Simulation summary

Compound & Space group & System & Theory & Remark & Surface energy [J/m2] & measured \\
\hline
Ni$_2$Pd$_3$ & C2/c & (110) surface plane & r2SCAN meta-GGA & - & 1.77 & - \\
Ga2Nb3O8 & Cm & (001) surface & r2SCAN meta-GGA & may be polar & 0.69 & - \\
Y$_2$Pd & I4/mcm & (312) surface plane & r2SCAN meta-GGA & - & 1.00 & - \\
Mg$_9$W$_{12}$(OH)$_2$S$_{24}$Br$_{16}$ & C2 & (10-1) surface plane & r2SCAN meta-GGA & - & 0.50 & - \\
VW$_2$O$_6$ & P4$_2$/mnm & (211) surface plane & r2SCAN meta-GGA & - & 1.55 & - \\
TiF$_4$ & P1 & (100) surface plane & r²SCAN+U+rVV10 & - & 0.28 & - \\
ZnSiP$_2$ & Pna2$_1$ & (010) surface plane & r2SCAN meta-GGA & - & 0.85 & - \\
Co5Si & P63/mmc & (0001) surface & r2SCAN meta-GGA & - & 1.69 & - \\
Be2GeTe4 & I-4 & (213) surface & r²SCAN+rVV10 & - & 0.56 & - \\
LuHf2Re6 & R-3m & (0001) surface & r2SCAN meta-GGA & - & 2.83 & - \\
SrLaMgSbO6 & Pc & (11-1) surface & r2SCAN meta-GGA & - & 1.48 & - \\
Ti$_5$Re$_2$O$_{14}$ & P2$_1$/c & (20-1) surface plane & r2SCAN meta-GGA & - & 1.23 & - \\
TmHfN$_2$ & R-3m & (10-14) surface plane & r2SCAN meta-GGA & - & 1.51 & - \\
Ag$_4$FeIr$_3$(SO$_4$)$_8$ & C2/m & (201) surface plane & r2SCAN meta-GGA & - & 0.52 & - \\
Cu2Si2As2SeS & Pm & (100) surface & r2SCAN meta-GGA & - & 0.35 & - \\
Zr$_3$Ge$_2$O$_{10}$ & I4$_1$/a & (001) surface plane & r2SCAN meta-GGA & - & 1.20 & - \\
coesite (SiO$_2$) & C2/c & (010) surface plane & r2SCAN meta-GGA & - & 1.52 & SiO2 (phase not stated): mean surface energy = 0.307 J/m² (silica) \\
Li6Zn3Ga2WS12 & P222 & (110) surface & r2SCAN meta-GGA & - & 0.45 & - \\
NaSr$_3$Be$_3$(BO$_3$)$_3$F$_4$ & R3m & (11-23) surface plane & r2SCAN meta-GGA & may be polar & 0.96 & - \\
Ba$_2$O & P4/nmm & (110) surface plane & r²SCAN+rVV10 & - & 0.39 & - \\
Ca$_2$Zr$_5$N$_8$ & C2/m & (20-1) surface plane & r2SCAN meta-GGA & - & 0.93 & - \\
CaPd$_2$Ga$_2$ & P4/nmm & (104) surface plane & r2SCAN meta-GGA & - & 1.08 & - \\
Na$_3$Li$_3$Sb$_2$ & P3m1 & (20-21) surface plane & r²SCAN+rVV10 & - & 0.51 & - \\
HfTiN & Pmn2$_1$ & (021) surface plane & r2SCAN meta-GGA & - & 2.11 & - \\
Ti2TaO5N & I41md & (101) surface & r2SCAN meta-GGA & - & 0.93 & - \\
SrCaBiTaO6 & R3 & (0001) surface & r2SCAN meta-GGA & may be polar & 0.97 & - \\
KSnP & P6$_3$mc & (11-20) surface plane & r²SCAN+rVV10 & - & 0.65 & - \\
LaCo$_2$Si$_2$ & P2$_1$/c & (011) surface plane, no spin & r2SCAN meta-GGA & - & 1.52 & - \\
Ni$_{12}$Cu$_2$Al$_{13}$Ge$_2$ & P4/m & (213) surface plane, no spin & r2SCAN meta-GGA & - & 1.49 & - \\
CaAu$_3$Al$_7$ & R-3c & (11-20) surface plane & r2SCAN meta-GGA & - & 1.21 & - \\
As$_2$Se$_2$S & C2/m & (401) surface plane & r²SCAN+rVV10 & - & 0.21 & - \\
Ti$_2$Ni$_3$Pd$_3$ & P6$_3$/mmc & (0001) surface plane, no spin & r2SCAN meta-GGA & - & 1.96 & - \\